Calculated properties

Compound  Symmetry  Case  Functional  Result
KOsF6  R-3  (11-20) surface, 7.5 Å film  r2SCAN meta-GGA  highest spin moment of any atom 2.285 Bohr magnetons
UCu₂Ge₂  I4/mmm  (1 0 0) surface, t_film = 6.0 Å  PBEsol+SOC  WF 4.18 eV